Simulation summary

| compound | symmetry | system | functional | computed minimum vertical band gap [eV] |
|---|---|---|---|---|
| (0 1 0)-oriented MgSiPAs surface | Cc, monoclinic | 4.1 Å thick layer | PBEsol | 1.340 |